With HSE06, we obtain for RbKCdO2 (I4mm) a calculated smallest direct gap of 2.992 eV and a median energy of the optical transitions of 7.906 eV.
With HSE06, we obtain for CdPb5S2Se4 (P1) (lattice parameters set to CdHg5S2Se4 values) a calculated smallest direct gap of 1.067 eV.